- Pt₂AgIrCu₄Al₁₂ (space group Cm, No. 8): rev-vdW-DF2 (remark: doubtful: it includes the strain energy of another functional's geometry) heat of formation -0.45 eV per atom
- ScNiGa₂ (space group Cmcm, No. 63), (001) face, 6.4-Å-thick slab: PBEsol+DMFT largest local d moment surviving at long times in the paramagnet 0.048 Bohr magnetons, largest unscreened (instantaneous) d-shell local moment 1.012 Bohr magnetons, quasiparticle mass enhancement 1/Z 1.060
- ZrTiAg, (101) film, slab thickness of about 10 Å: optB88-vdW work function φ 3.50 eV
- CdHg₂SeTe₂ (space group Imm2, No. 44), (100) face, 9.0-Å-thick slab: HISS+SOC ionization potential 5.68 eV
- BaCu₃O₄ (space group Cmmm, No. 65): PBEsol+DMFT largest local d moment surviving at long times in the paramagnet 0.442 Bohr magnetons, largest unscreened (instantaneous) d-shell local moment 0.905 Bohr magnetons
- Hf2Zr3Se7Te3 (space group P1), P substituting for Se (site 4 of 7), 1 in 14: DFT-LDA DOS within ~0.4 eV of E_F 0.193 states/eV per atom
- IrNi4 (space group I4/m): DFT (PBEsol) net magnetization 0.27 Bohr magnetons per atom
- Na2H4AlO4Cl (space group P4/nmm), neutral Al-on-Na antisite, 48-atom cell: PBEsol+D3(BJ) (remark: doubtful: the cell's symmetry or starting geometry may have kept it from a lower structure) theoretical largest E_g near the Fermi energy 3.981 eV, theoretical highest occupied to lowest unoccupied eigenvalue gap 0.000 eV
- ordered In₀.₅Al₀.₅Se (space group Cc, No. 9): DFT (PBEsol) theoretical VBM–CBM gap 0.62 eV
- MgAg₂TiS₄ (space group I4̄, No. 82), (100) face, 14.1-Å-thick slab: HSE06 hybrid DFT surface energy σ 0.44 J/m2
- Fr₂PdH₆ (space group Fm3̄m, No. 225), neutral vacant hydrogen site, 36 atoms per supercell: r2SCAN+D3(BJ) (remark: doubtful: differences from other cells or methods may come from unequal k-meshes, smearings or other settings) largest on-site spin moment 0.189 Bohr magnetons
- InSn₂Te₄ (space group I4̄2d, No. 122): PET-OMat-S (machine-learned potential) K_0 24 GPa